First-principles data

Crystal & Symmetry & System & Functional & Result \\
\hline
La$_{2}$Sc$_{2}$Sb$_{2}$P & I4/mmm, No. 139 & (100) surface plane, film thickness 12.0 Å & DFT (r2SCAN) & average nearest-neighbor distance ⟨d$_{NN}$⟩ 2.755 Å; film thickness measured between the outermost atomic centers 10.37 Å; shortest interatomic distance 2.419 Å \\
TiAl$_{2}$ & Pmmn, No. 59 & (100) surface plane, film thickness 4.6 Å & DFT (r2SCAN) & average nearest-neighbor distance ⟨d$_{NN}$⟩ 2.738 Å; film thickness measured between the outermost atomic centers 2.944 Å; shortest interatomic distance 2.715 Å \\
CaIrCoSi2 & I-4m2 & (100) surface, 4.0 Å film & DFT (PBEsol) & average nearest-neighbor distance ⟨d$_{NN}$⟩ 2.402 Å; film thickness measured between the outermost atomic centers 2.420 Å; shortest interatomic distance 2.266 Å \\
PbCd2SeTe2 & Cm & (010) surface, 4.5 Å film & hybrid DFT (HSE06) & average nearest-neighbor distance ⟨d$_{NN}$⟩ 2.712 Å; film thickness measured between the outermost atomic centers 2.928 Å; shortest interatomic distance 2.572 Å \\
Sr$_{2}$CoPtO$_{6}$ & - & (100)-oriented film, ~8 Å thick, outermost O replaced by S & DFT (PBEsol) & average nearest-neighbor distance ⟨d$_{NN}$⟩ 2.061 Å; z$_{max}$ − z$_{min}$ of the atomic positions 8.955 Å; nearest-neighbour separation between a substitutional atom and the host film 2.057 Å \\
PtSi & I4/mcm, No. 140 & (100) surface plane, film thickness 8.2 Å & DFT (r2SCAN) & average nearest-neighbor distance ⟨d$_{NN}$⟩ 2.386 Å; film thickness measured between the outermost atomic centers 7.028 Å; shortest interatomic distance 2.377 Å \\
BaS2 & C2/c & (010) surface, 7.0 Å film & DFT (PBEsol) & average nearest-neighbor distance ⟨d$_{NN}$⟩ 2.420 Å; film thickness measured between the outermost atomic centers 5.516 Å; shortest interatomic distance 2.084 Å \\
Ag$_{2}$Zn$_{8}$Ga & C2/m, No. 12 & (001) surface plane, film thickness 6.3 Å & DFT (r2SCAN) & average nearest-neighbor distance ⟨d$_{NN}$⟩ 2.591 Å; film thickness measured between the outermost atomic centers 5.314 Å; shortest interatomic distance 2.570 Å \\
Ag5Cu4 & Fmmm & (010) surface, 4.0 Å film & DFT (r2SCAN) & average nearest-neighbor distance ⟨d$_{NN}$⟩ 2.575 Å; film thickness measured between the outermost atomic centers 2.070 Å; shortest interatomic distance 2.374 Å \\
Mg$_{3}$Zr$_{4}$ & P6$_{3}$/m, No. 176 & (0001) surface plane, film thickness 12.4 Å & DFT (r2SCAN) & average nearest-neighbor distance ⟨d$_{NN}$⟩ 3.052 Å; film thickness measured between the outermost atomic centers 10.27 Å; shortest interatomic distance 2.993 Å \\
MoZn3 & P63/mmc & (0001) surface, 15.5 Å film & DFT (r2SCAN) & average nearest-neighbor distance ⟨d$_{NN}$⟩ 2.654 Å; film thickness measured between the outermost atomic centers 13.55 Å; shortest interatomic distance 2.598 Å \\
Al$_{5}$NP$_{3}$As & Imm2, No. 44 & (010) surface plane, film thickness 3.8 Å & DFT (PBEsol) & average nearest-neighbor distance ⟨d$_{NN}$⟩ 2.176 Å; film thickness measured between the outermost atomic centers 5.360 Å; shortest interatomic distance 1.809 Å \\